Computed values

Formula & Space group & System & Theory & Remark & Result & experiment \\
\hline
Rb$_{2}$NaLiSe$_{2}$ & No. 115 & - & r2SCAN-L & - & computed band gap 2.6 eV & - \\
ordered Ga$_{0.8}$Al$_{0.2}$N & No. 119 & - & DFT-r2SCAN & - & computed band gap 2.5 eV & Ga0.8Al0.2N (alloy, P63mc): optical gap = 3.88 eV (film, 298 K, n-type, on sapphire, transmission cut-off near 320 nm, optical transmission) \\
Cd$_{3}$SnS$_{3}$Se & No. 160 & in the Pb$_{3}$SnS$_{3}$Se lattice & DFT-HSE06 & - & computed band gap 1.1 eV & - \\
Na$_{3}$TeO$_{3}$F$_{3}$ & No. 146 & - & HSE06+BSE & - & E$_{B}$ of the lowest-lying direct exciton 2.743 eV; first bright exciton energy E$_{X}$ 2.745 eV & - \\
SrTaPt & No. 129 & - & DFT (LDA) & - & ΔH$_{f}$ -0.4 eV atom⁻¹ & - \\
LiAgAl$_{2}$Se$_{4}$ & No. 121 & - & AM05 & doubtful: it includes the strain energy of another functional's geometry & ΔH$_{f}$ -0.8 eV atom⁻¹ & - \\
Ca$_{2}$AuPd & No. 225 & - & DFT-HSE06 & without LO-TO splitting & top zone-centre optical mode 208 cm⁻¹ & - \\
Mg6Ir2Cu & P-3m1 & - & PET-OMAD-S (machine-learned potential) & - & C$_{44}$ 23.48 GPa; Poisson's ratio ν$_{H}$ in the Hill approximation 0.327; speed of sound (longitudinal, polycrystalline) 4.392 km s⁻¹; polycrystalline transverse sound velocity 2.228 km s⁻¹; θ$_{D}$ from the mean sound velocity 292.8 K & - \\